Simulation summary

amorphous HfO2 with 6.7 OH per nm², reaction [C4H9S]* + Hf(OtBu)4 → OtBu* + [C4H9S]Hf(OtBu)3 (Hf(OtBu)4 = tetrakis(tert-butoxo)hafnium) at a full inhibitor layer of butanethiol (bound by BuSH + OH* → C4H9S* + H2O; 3.3 per nm²), 1.19 nm² cell by rev-vdW-DF2//r²SCAN+rVV10 (remark: not checked against measurements; from a constrained structure, not a true saddle; one patch of a glass that a learned potential made) => ETS relative to the separated reactants 1.18 eV
bare W(110), reaction [C5H14NSi]* + Ru(EtCp)2 → EtCp* + [C5H14NSi]Ru(EtCp)* (Ru(EtCp)2 = bis(ethylcyclopentadienyl)ruthenium) at a full inhibitor layer of (dimethylamino)trimethylsilane (bound by SiMe3(NMe2) → SiC5H14N* + ½ H2; 2.0 per nm²), 1.48 nm² cell by rev-vdW-DF2//r²SCAN+rVV10 (remark: not checked against measurements; from a constrained structure, not a true saddle) => ETS relative to the separated reactants 4.78 eV, activation energy Ea referenced to the adsorbed state 5.36 eV
TiN(100) (clean surface), reaction [C4H9S]* + MoOF4 → F* + [C4H9S]MoOF3* at a full inhibitor layer of butanethiol (bound by BuSH → C4H9S* + ½ H2; 5.6 per nm²), surface cell area 1.78 nm² by rev-vdW-DF2//r²SCAN+rVV10 (remark: not checked against measurements; from a constrained structure, not a true saddle; the reference layer relaxed to a lower form; the top may be a constrained point on the way into the layer) => ETS relative to the separated reactants 0.89 eV
bare Ru(0001), reaction [C5H14NSi]* + Hf(NEtMe)4 → NEtMe* + [C5H14NSi]Hf(NEtMe)3* (Hf(NEtMe)4 = tetrakis(ethylmethylamido)hafnium) at a full inhibitor layer of (dimethylamino)trimethylsilane (bound by SiMe3(NMe2) → SiC5H14N* + ½ H2; 1.9 per nm²), 1.57 nm² cell by r²SCAN+rVV10 (remark: not checked against measurements; from a constrained structure, not a true saddle) => ETS relative to the separated reactants 2.07 eV, activation energy Ea referenced to the adsorbed state 2.78 eV
hydrogenated a-SiCN containing 39 atom % H (Si36N22C28H54 supercell), reaction Si-H + H2 → Si-H + H2 of one molecule with one Si-H bond, at a 1.48 Å scissile bond chosen as representative, where the attacked silicon has 1 H, 1 N and 2 C ligands and the leaving hydrogen binds 1 Si by r²SCAN on r²SCAN+rVV10 geometries (remark: barely checked against measurements; the glass is a bond-switching model; other bonds change too; probably about 0.2 eV too low, to judge by coupled cluster on molecules) => E(TS) − E(free molecule) − E(empty glass) 2.61 eV, activation barrier ΔE‡ referenced to the molecule's most stable precursor state at the bond 2.66 eV
non-crystalline TiO2, reaction Ti-O + HF → Ti-F + H-O of one molecule with one Ti-O bond, for one 1.78 Å Ti–O bond chosen for its low-energy transition state, attacked Ti coordinated by 5 O, leaving O by 2 Ti, Ti–O–Ti angle 131° by r²SCAN on r²SCAN+rVV10 geometries (remark: barely checked against measurements; a learned potential made the glass; other bonds change too; probably about 0.2 eV too low, to judge by coupled cluster on molecules; the search is unsure in glasses with a metal; the attacked bond doesn't fully break; the energy may include a settling of the glass) => E(TS) − E(free molecule) − E(empty glass) 0.00 eV
amorphous Al2O3 with 7.2 OH per nm², reaction O-[C3H9Si]* + HfCl4 → O-HfCl3* + [C3H9Si]Cl at a full inhibitor layer of (dimethylamino)trimethylsilane (bound by SiMe3(NMe2) + H* → SiC3H9* + C2H7N; 2.7 per nm²), less one molecule per cell,, 1.11 nm² cell by r²SCAN+rVV10 (remark: not checked against measurements; one patch of a glass that a learned potential made; the slab has a lower form) => ETS relative to the separated reactants -0.06 eV, activation energy Ea referenced to the adsorbed state 1.77 eV, reaction energy to the adsorbed products, relative to the separated reactants -1.42 eV, ΔE_rxn (separated reactants → separated products) -0.61 eV
bare Cu(111), reaction SiH3(NiPr2) → C6H16NSi* + H* (by C-H scission; SiH3(NiPr2) = (diisopropylamino)silane) at a full inhibitor layer of aniline (bound by aniline → C6H6N* + ½ H2; 5.4 per nm²), 1.48 nm² cell by optB88-vdW//r²SCAN+rVV10 (remark: not checked against measurements; a surface atom is drawn up, over an unknown barrier; from a constrained structure, not a true saddle) => ETS relative to the separated reactants 2.64 eV, activation energy Ea referenced to the adsorbed state 3.23 eV, inhibitor-induced shift in transition-state energy (inhibited minus uninhibited surface, each at its best site) 2.21 eV
amorphous Ta2O5 with 4.7 OH per nm², reaction O-H* + Hf(NMe2)4 → O-Hf(NMe2)3* + HNMe2 (Hf(NMe2)4 = tetrakis(dimethylamido)hafnium) at a full inhibitor layer of butylphosphonic acid (bound by BuPO3H2 + OH* → PC4H10O3* + H2O; 4.7 per nm²), less one molecule per cell,, 1.27 nm² cell by r²SCAN+rVV10 (remark: not checked against measurements; a lower path may exist; from a constrained structure, not a true saddle; one patch of a glass that a learned potential made; the reference layer relaxed to a lower form; the slab has a lower form) => ETS relative to the separated reactants 3.82 eV, activation energy Ea referenced to the adsorbed state 4.72 eV
bare C54-phase TiSi2(001), reaction Ru(tmm)(CO)3 → Ru(tmm)(CO)2* + CO* (Ru(tmm)(CO)3 = tricarbonyl(trimethylenemethane)ruthenium) at a full inhibitor layer of acetylacetone (enol) (bound by Hacac → C5H7O2* + H*; 2.6 per nm²), less one molecule per cell,, surface cell area 1.57 nm² by rev-vdW-DF2//r²SCAN+rVV10 (remark: not checked against measurements; from a constrained structure, not a true saddle; the inhibitors move aside, over an unknown barrier; the slab has a lower form) => ETS relative to the separated reactants -1.33 eV, activation energy Ea referenced to the adsorbed state 0.07 eV, inhibitor-induced shift in transition-state energy (inhibited minus uninhibited surface, each at its best site) 0.93 eV
non-crystalline As2Se3, reaction As-Se + H2O → As-OH + H-Se of one molecule with one As-Se bond, for one 2.52 Å As–Se bond chosen for its low-energy transition state, attacked As coordinated by 3 Se, leaving Se by 2 As, As–Se–As angle 87° by PBE0-D3(BJ) on r²SCAN+rVV10 geometries (remark: barely checked against measurements; a learned potential made the glass; probably about 0.2 eV too low, to judge by coupled cluster on molecules; includes a lasting rearrangement of the glass) => E(TS) − E(free molecule) − E(empty glass) 0.54 eV
amorphous Si3N4 with surface densities of 4.3 NH2 and 4.3 NH per nm², reaction [C4H8O]* + Ru(PhEt)(Et-chd) → [C4H8O]Ru(PhEt)* + Et-chd (Ru(PhEt)(Et-chd) = (1-ethyl-1,4-cyclohexadiene)(ethylbenzene)ruthenium) at a full inhibitor layer of butanal (bound by butanal → C4H8O*; 0.9 per nm²), surface cell area 1.16 nm² by r²SCAN+rVV10 (remark: not checked against measurements; a spectator ligand has slipped on or left its metal; from a constrained structure, not a true saddle; its edge-sharing tetrahedra may be unusually reactive; one patch of a glass that a learned potential made; the constraint may raise the top; the slab has a lower form) => ETS relative to the separated reactants 2.70 eV, activation energy Ea referenced to the adsorbed state 3.75 eV
amorphous SiO2 with 4.1 OH per 100 Å² of surface, reaction O-H* + MoO2Cl2 → O-MoO2Cl* + HCl at a full inhibitor layer of 1,3-diisopropylimidazol-2-ylidene (bound by IiPr + H* → C9H17N2*; 0.7 per nm²), surface cell area 1.45 nm² by HSE06-D3(BJ)//r²SCAN+rVV10 (remark: not checked against measurements; from a constrained structure, not a true saddle; one patch of a glass that a learned potential made; the slab has a lower form) => ETS relative to the separated reactants -0.66 eV, activation energy Ea referenced to the adsorbed state 0.99 eV
silicon oxycarbide (amorphous, 9 at% C, 0 at% H, model formula Si42C10O64), reaction Si-O + HF → Si-F + H-O of one molecule with one Si-O bond, single typical site: bond length 1.6 Å, Si under attack with 3 O and 1 C neighbors, departing O with 2 Si neighbors and a bond angle of 131° by PBE0-D3(BJ) on r²SCAN+rVV10 geometries (remark: barely checked against measurements; the glass is a bond-switching model; probably about 0.2 eV too low, to judge by coupled cluster on molecules; the attacked bond doesn't fully break; a higher saddle may lie on the way) => E(TS) − E(free molecule) − E(empty glass) 1.27 eV, activation barrier ΔE‡ referenced to the molecule's most stable precursor state at the bond 1.63 eV
clean molybdenum (110) surface, reaction Mo(NMe2)4 → C8H23MoN4* + H* (by C-H scission; Mo(NMe2)4 = tetrakis(dimethylamido)molybdenum) at a full inhibitor layer of acetylacetone (enol) (bound by Hacac → C5H7O2* + ½ H2; 3.3 per nm²), less one molecule per cell,, surface cell area 1.54 nm² by rev-vdW-DF2//r²SCAN+rVV10 (remark: not checked against measurements; an unconfirmed saddle) => ETS relative to the separated reactants 0.16 eV, activation energy Ea referenced to the adsorbed state 0.99 eV, inhibitor-induced shift in transition-state energy (inhibited minus uninhibited surface, each at its best site) 3.70 eV
hydrogenated amorphous silicon carbonitride (SiCN:H) with 21% H (modelled as Si46N32C26H28), reaction Si-N + H2O → Si-OH + H-N of one molecule with one Si-N bond, at one 1.79 Å bond picked as typical, with the attacked Si bonded to 4 N, and the leaving N to 3 Si at angles of 115° and 124° to the bond by PBE0-D3(BJ) on r²SCAN+rVV10 geometries (remark: barely checked against measurements; the glass is a bond-switching model; this glass's gap and easiest reactions may be those of defects; probably about 0.2 eV too low, to judge by coupled cluster on molecules) => E(TS) − E(free molecule) − E(empty glass) 1.82 eV